Computed values

crystal	symmetry	method	computed widest gap near the Fermi level [eV]	computed gap between filled and empty levels [eV]
HfV2MoO10	Pmn21	r2SCAN0	4.566	4.566